DFT results

compound, symmetry, case, method, share of the lattice thermal conductivity that is tunnelling between modes at 300 K by the Boltzmann equation in a learned potential [%], share of the heat-carrying phonons' scattering that is by four-phonon collisions at 300 K by the Boltzmann equation in a learned potential [%], free path beyond which half of the heat is carried at 300 K by the Boltzmann equation in a learned potential [nm], lattice thermal conductivity along a at 300 K by the Boltzmann equation in a learned potential [W/(m K)], lattice thermal conductivity along b at 300 K by the Boltzmann equation in a learned potential [W/(m K)], lattice thermal conductivity along c at 300 K by the Boltzmann equation in a learned potential [W/(m K)]
Ca6HfO8, "Fm-3m, #225", temperature: 300, "Boltzmann equation in PET-MAD, on a structure that the potential relaxed and DFT didn't", 5.18, 3.3, 45.6, 7.64, 7.64, 7.64